DFT results

formula & space group & system & theory & result \\
\hline
monoclinic ScAg5 & C2/m & (010) in-plane biaxial strain of +1% & SG4 & density of states within about 0.2 eV of the Fermi level 0.480 states/eV per atom \\
hexagonal YIrP & P-6m2 & - & DFT (LDA) & density of states within about 0.2 eV of the Fermi level 0.676 states/eV per atom; mean Fermi velocity 4.717 10⁵ m/s \\